At the LAK on r²SCAN geometries level, rutile GeO2 (P42/mnm) with Sb/(Sb+Ge) = 4.17% (1.5×10²¹ cm⁻³) (periodic array of neutral dopants, at the undoped r2SCAN lattice, no spin-orbit coupling) (remark: the same calculation in HSE06 missed its lab check) shows a computed band gap change of the undoped host at the same electron concentration in a jellium background of 0.005 eV, an optical gap widening in a charged cell of the undoped host with as many extra electrons and a uniform positive background of 1.509 eV, an optical mass m_opt with the donors replaced by host atoms and jellium at the same free-electron count of 0.489 m₀ and an unscreened plasma energy Ep of the undoped host with an equal conduction-electron density on a uniform positive background of 2.05 eV. According to rev-vdW-DF2, the band of the bend of OH bonded to two Hf (the higher in wavenumber of 2 such; one mode per cell) at the reacting site before the step OH* + MeSO3H → O3SMe* + H2O on hydroxylated monoclinic HfO2(-111) with terminal and bridging OH densities of 2.3 and 2.3 nm⁻² respectively (1.3 nm² cell) (remark: such values missed their lab check in r2SCAN+rVV10) has a harmonic frequency ω of 1080 cm^-1. According to r²SCAN ΔSCF on r²SCAN+rVV10 geometries, a C atom (bonded to 3 H and N; one of 4 alike) of intact adsorbed Zr(NEtMe)4 on amorphous Al2O3 with 7.2 OH per nm² (coverage 0.45 per nm²) (remark: its lab check passed, but had no case like this; one small patch, and a learned potential made the glass; the surface is metastable, as it has a lower form; at best metastable, as a reacted form is lower; a bond of the surface opens) has a binding energy Eb of the carbon 1s level with respect to the vacuum level of the surface without adsorbates (calibrated to one measured line) of 290.50 eV. According to HISS, an N dangling bond backed by two Ga and one Al, with the N replaced by Se, near the Si3N4/polar Al0.25Ga0.75N interfaces (1.1 Å into the Al0.25Ga0.75N from interface 2, the N face, (000-1), of Al0.25Ga0.75N against Si3N4) (remark: one site in one model; one charge is only metastable; includes a wider rearrangement of the stack; the carrier is trapped on other atoms nearby; the same calculation in HSE06 missed its lab check) has a 0/-1 CTL relative to the Al0.25Ga0.75N VBM of 5.00 eV. At the r²SCAN+rVV10//rev-vdW-DF2 level, the loss of one O atom from adsorbed CCO to the Rh(100) surface, leaving C2* and O* (remark: not checked against measurements) shows a reaction energy at infinite separation of the adsorbed species of 0.80 eV. According to HSE06, a platinum substitutional on boron in Al7BN8 in Cm, no. 8 (an ordered alloy, with the pure elements as reservoirs) (remark: a hybrid suits this metal reservoir poorly; not checked against measurements) has a defect formation energy E^f for a mid-gap Fermi level of 4.09 eV, a ground-state defect charge for EF − EV = Eg/2 of -1 e, a formation energy in the +2 charge state with the Fermi level at the valence band maximum of 2.74 eV, a formation energy in the +1 charge state with the Fermi level at the valence band maximum of 3.07 eV, a formation energy in the 0 charge state with the Fermi level at the valence band maximum of 4.40 eV and a formation energy in the -1 charge state with the Fermi level at the valence band maximum of 6.62 eV. According to r²SCAN+rVV10, a rhenium substitutional on arsenic in alpha-arsenic telluride (on the 4i site with 6 Te neighbours at a mean 2.87 Å) (remark: this charge state isn't settled) has a minimum Re–Te interatomic distance in charge state +2 of 2.64 Å, a Re dopant offset from the lattice site at q = +2 of 0.17 Å, a minimum Re–Te interatomic distance in charge state +1 of 2.63 Å, a Re dopant offset from the lattice site at q = +1 of 0.09 Å, a minimum Re–Te interatomic distance in charge state 0 of 2.67 Å and a Re dopant offset from the lattice site at q = 0 of 0.15 Å. At the HSE06-D3(BJ)//r²SCAN+rVV10 with a CCSD(T) cluster correction level, the etch step (*N)2(*NH)Si(OCH3) + HCl(g) → (*N)2(*NH)SiCl + CH3OH(g) (HCl replacing OCH3) on β-Si3N4(0001) (NH2: 6.0 nm⁻², NH: 6.0 nm⁻²) (1.50 nm² cell) (remark: not checked against measurements; a proton is already shared or passed in the adsorbed state) shows an adsorption energy ΔE_ads of the unreacted species (more negative = more strongly bound) of -0.94 eV.